Simulation summary

According to HSE06@PBE, an ultrathin sheet of InSbTe3 has a calculated band gap of 0.80 eV.

At the DFT (LDA) level, ordered Ge0.125Si0.875 (P-43m, #215) (-1.5% biaxial strain parallel to (001)) shows a lowest q = 0 optical phonon frequency ν_opt (minus sign if imaginary) of 105.1 cm⁻¹.

At the DFT-PBE level, Cu2S4ZnZr (I-4, #82) shows an E_f of -0.80 eV per atom.

At the DFT-PBE level, F6KNaTi (F-43m, #216) (remark: without LO-TO splitting) shows an ω_max(Γ) of 589 cm⁻¹.

According to PBE0@PBE, LiNO3 (R-3c, #167) has a calculated band gap of 6.04 eV.

At the DFT-PBEsol level, C2TaVW (R3m, #160) shows a bulk resistivity × MFP, c direction of 6.436 10⁻¹⁶ Ω m².

At the DFT (r2SCAN) level, In2AlSb3 (I-4m2) shows a me* of 0.04 m₀.

According to DFT-PBEsol, ordered Sn0.5Ge0.5O2 (Pnc2, #30) (+1.5% biaxial strain parallel to (001)) has a me* of 0.17 m₀.

At the DFT (LDA) level, O4TiW (Pmn2_1, #31) shows a calculated band gap of 0.00 eV.

At the DFT-PBEsol level, Sr2HfTiO6 (Amm2) (+2% biaxial strain in the (001) plane, other dimensions held) (remark: doubtful) shows an orientationally averaged effective hole mass (harmonic average) of 1.380 m₀.

At the HSEsol level, a sheet of GeSe (on the lattice of GeS) shows a calculated band gap of 0.36 eV.

At the DFT-PBE level, MoNbO4 (Cmmm, #65) shows an average volume per atom of 11.6 Å3/atom.

At the DFT-PBE level, ordered W0.5Mo0.5S1.5Se0.5 (Cm, #8) (+1.5% (100) biaxial strain, out-of-plane dimension fixed) shows an orientationally averaged effective hole mass (harmonic average) of 0.740 m₀.

According to PBE+D3(BJ), Hf2ZrVSe8 (P-3m1) (-1% biaxial strain in the (0001) plane) has a strain component in the direction normal to (0001) of 0.519 %.

According to DFT (LDA), a sheet of HfTaSn2S8 (-0.75% biaxial strain in its plane) has an E_vac − EF of 5.95 eV.

According to PET-OMat-S (machine-learned potential), HfN4NbTi2 (P2/m, #10) has an E_f of -1.57 eV per atom.

At the DFT (LDA) level, Bi2SbSe3 (P3m1, #156) shows a compression modulus of 48 GPa.

According to PET-MAD-S 1.6 (machine-learned potential), an ultrathin sheet of InTe (using the InSe cell parameters) has a lowest q = 0 optical phonon frequency ν_opt (minus sign if imaginary) of 31.15 cm⁻¹.

According to DFT (r2SCAN), MgMnSb2 (P4/nmm, #129) has a calculated band gap of 0.00 eV.

According to MS2, M'-LuO4Ta (P2/c, #13) (remark: doubtful: it includes the strain energy of another functional's geometry) has an E_f of -3.36 eV per atom.

At the DFT-PBE level, Al3AsP2 (I-4m2, #119) shows an average volume per atom of 21.8 Å3/atom.

At the DFT-PBE level, Ga3N4Y (Pm-3m, #221) shows a ρ_calc of 6.401 g/cm³, an average nearest-neighbour interatomic distance of 2.256 Å, a lattice constant a of 4.512 Å and an average distance from the Y site to its 6 nearest neighbors of 2.256 Å.

According to MACE-MPA-0 (machine-learned potential), ordered HgS0.6Se0.4 (R3m, #160) has a single-crystal elastic constant C44 of 11.52 GPa, a Hill-averaged Poisson ratio of 0.358, a longitudinal wave velocity of the polycrystalline aggregate of 2.914 km s⁻¹, a shear sound speed (polycrystalline) of 1.369 km s⁻¹ and a Debye temperature from elastic constants of 149.9 K.

According to DFT-PBEsol, HfMoO5 (C2, #5) (under 2 GPa) has a maximum first-shell bond length around oxygen of 2.171 Å and a volume change of -1.788 %.